Calculations on the Mn-Fe-Co-Pt compound MnFe3Co3Pt (No. 99) ((001)-plane biaxial strain: -1%) with DFT-PBEsol (remark: not the ground state) yield a cell volume per atom of 11.5 Å³ per atom.
With HSE06+D3, we obtain for SrBi2O4 (C2/m) (-2% biaxial strain in the (100) plane) a cell volume per atom of 18.3 Å³ per atom.